## BSe [#166], free-standing 2D crystal, 4 layers
HSE12 results
electron affinity (EA): 2.52 eV

## Ca2PdH4 [#139], (100) surface plane, 7.0 Å film
MGGAC results
electron affinity (EA): 3.21 eV

## Y2CBr2 [R-3m], sheet, 2 layers
r2SCAN+D3(BJ) results
electron affinity (EA): 4.68 eV

## Ag2BiSbSe4 [Imma], (110) surface, 14.3 Å film
DFT (r2SCAN) results
electron affinity (EA): 4.00 eV

## CoPTe [P213], (001) surface, 5.8 Å film
mTASK results
electron affinity (EA): 4.17 eV

## CaBiO2Cl [#11], (110) surface plane, 10.2 Å film
SCAN+rVV10 results
electron affinity (EA): 3.08 eV

## GaAlBAs3 [Cm], (010) surface, 5.6 Å film
hybrid DFT (HSE06) results
electron affinity (EA): 4.81 eV

## Pb3CdS4 [#44], (100) surface plane, 6.1 Å film
SG4 results
electron affinity (EA): 4.23 eV

## HgSnS [P3m1], (11-20) surface, 7.9 Å film
HSE12 results
electron affinity (EA): 3.40 eV

## LuCuO2 [#166], (11-20) surface plane, 6.8 Å film
DFT (r2SCAN) results
electron affinity (EA): 1.97 eV

## AlGeTe3, neutral Ge vacancy in a sheet, 40-atom cell
HSEsol results
remark: doubtful
electron affinity (EA): 5.60 eV

## GaAlNP [#156], (11-20) surface plane, 7.0 Å film
PBEsol+D3(BJ) results
electron affinity (EA): 4.27 eV